Calculated properties

* tetragonal Nb<sub>5</sub>Ru in No. 123, uniaxially strained by -0.8% along [100]: LDA density of states within about 0.2 eV of the Fermi level 0.792 states/eV per atom
* orthorhombic TbSBr in No. 59: rVV10 (remark: not the ground state) density of states within about 0.2 eV of the Fermi level 1.862 states/eV per atom, spin polarisation near the Fermi level -100 %, largest spin moment on one atom 5.869 μB